According to r²SCAN+rVV10, triclinic AgIn3Se5 (space group P1, no. 1) has an elastic tensor component C44 of 13.3 GPa, an elastic tensor component C55 of 22.3 GPa, an elastic tensor component C66 of 24.1 GPa, an elastic tensor component C14 of 2.7 GPa, an elastic tensor component C15 of 1.2 GPa and an elastic tensor component C16 of 0.2 GPa. According to r2SCAN, orthorhombic TaNbNi4Ir2 (space group Amm2, no. 38) has an elastic tensor component C44 of 127 GPa, an elastic tensor component C55 of 82.1 GPa and an elastic tensor component C66 of 97.6 GPa. At the r²SCAN+rVV10 level, rhombohedral BiIn4SnS8 (space group R3m, no. 160) (remark: elastically unstable) shows an elastic tensor component C11 of 71.9 GPa, an elastic tensor component C12 of 47.5 GPa, an elastic tensor component C13 of 40.9 GPa, an elastic tensor component C33 of 66.9 GPa, an elastic tensor component C44 of -5.1 GPa and an elastic tensor component C14 of -4.2 GPa. At the r2SCAN level, monoclinic Y6GeAs2Se3 (space group C2/m, no. 12) shows an elastic tensor component C44 of 77.7 GPa, an elastic tensor component C55 of 45.2 GPa, an elastic tensor component C66 of 41.9 GPa, an elastic tensor component C15 of 17.3 GPa, an elastic tensor component C25 of -8.3 GPa and an elastic tensor component C35 of -5.6 GPa.